Crystal; Space group; System; Functional; Remark; Substitution energy [eV]
L21 AlCo2Ta; -; Mn_Al, sublattice concentration 1/8; SevenNet-0 (machine-learned potential); -; 1.02
Nb6Mg3O11; P-3m1; Si_O (next to 1 Mg and 3 Nb), sublattice concentration 1/22; optB86b-vdW; doubtful: it includes the strain energy of another functional's geometry; 7.57
4H-SnS2; P63mc; Rh_Sn, sublattice concentration 1/8; HSE06; doubtful: it includes the strain energy of another functional's geometry; 0.48
Mn2Ni5Ge; Pbam; Co substituting for Ni (site 3 of 3), 1 in 20; PBEsol; -; 0.14
HgB4O7; Pmn21; Ga_Hg, sublattice concentration 1/4; r2SCAN; -; -1.31
gamma-Y2Si2O7; P21/c; Ga substituting for Si, 1 in 8; PBEsol; -; 5.88
Fe13Ge3; Pm-3m; Mn_Ge, sublattice concentration 1/6; PET-OMat-S (machine-learned potential); -; 0.44
CdI2-type SiS2; -; Li_Si, sublattice concentration 1/9; r²SCAN+D3(BJ); -; 2.58
TiAgCu4; F-43m; Zn substituting for Cu, 1 in 16; PET-OMat-S (machine-learned potential); -; -0.23
La2Pt4CuSi3; C222; Ge substituting for Si (5-fold site), 1 in 9; rev-vdW-DF2; doubtful: it includes the strain energy of another functional's geometry; 0.43
BiHf2Ba3O9; P-3; Y_Ba (site 2 of 2), sublattice concentration 1/9; PBEsol; -; -1.23
Cs4HCl2Br; P2/m; Ba_Cs (next to 2 Br, 3 Cl and 1 H), sublattice concentration 1/16; MACE-MPA-0 (machine-learned potential); -; 0.10
Ni2ZnSe4; I41/amd; In_Zn, sublattice concentration 1/4; PET-OMat-S (machine-learned potential); -; 0.24
VBa2N3; Cmcm; C_N (6-fold site), sublattice concentration 1/18; PBEsol; -; 3.34
MgCd2Hg4Te7; P1; Ag substituting for Hg (site 2 of 4), 1 in 8; rev-vdW-DF2; doubtful: it includes the strain energy of another functional's geometry; 0.50
AlWTa2C2; P3m1; Zr_Ta (site 3 of 4), sublattice concentration 1/16; PET-MAD-S 1.6 (machine-learned potential); -; -0.25